## hexagonal Li-Zr-Pt compound LiZrPt₂ [P6₃/mmc], element: Zr
r²SCAN results
avg. screening shift (Zr 3d5/2): 0.19 eV